Computed values

formula & case & functional & wavenumber of the most intense infrared band in the 770–1250 cm⁻¹ region [cm⁻¹] & integrated intensity of the strongest infrared band in the 770–1250 cm⁻¹ region [km/mol per formula unit] & summed intensity of all IR-active modes within 770–1250 cm⁻¹ per unit volume [km/mol per Å³] & fraction of the full-spectrum IR intensity in the strongest line between 770 and 1250 cm⁻¹ [%] & highest Γ-point phonon frequency without LO–TO splitting [cm⁻¹] \\
\hline
gamma-LiBO$_2$ & window: 770 1250 & GGA-PBEsol & 863 & 983 & 83.08 & 30 & 958 \\